Computed values

Cu self-diffusion in bulk fcc Cu | r2SCAN (remark: this method missed its lab check) | activation energy of diffusion, Ea, with any defect formation energy included: 1.96 eV
Al self-diffusion along the Σ19 (331)[1-10] symmetric tilt grain boundary in fcc Al | RPBE (remark: the same calculation in r2SCAN missed its lab check) | total activation energy for diffusion along [1-10]: 0.63 eV
volume diffusion of molybdenum in its own lattice | r2SCAN (remark: this method missed its lab check) | activation energy of diffusion, Ea, with any defect formation energy included: 4.42 eV
migration of N atoms through the bulk rhodium lattice | r2SCAN (remark: this method missed its lab check) | activation energy of diffusion, Ea, with any defect formation energy included: 1.24 eV